Simulation summary

| crystal | case | theory | remark | calculated first moment of the majority-spin Re d-derived in-gap band, measured from the VBM [eV] | calculated lower band edge of the majority-channel Re d gap level with respect to the VBM [eV] | calculated majority-spin Re d gap-level top, E − E_VBM [eV] | filling of the majority-spin Re d level in the gap [%] | Re-projected weight of the spin-majority Re d gap state [%] |
|---|---|---|---|---|---|---|---|---|
| monoclinic β polymorph of Ga₂O₃ (C2/m) with Ga-site Re doping (site fraction 4.17%, dopant density 1.6×10²¹/cm³) | periodic array of neutral dopants, site beside 6 O, at the undoped r2SCAN lattice, site symmetry m, no spin-orbit coupling | DFT-r2SCAN | not checked against measurements; dopant states pin the Fermi level, so the carrier count is an estimate | 2.46 | 2.27 | 2.64 | 100 | 77 |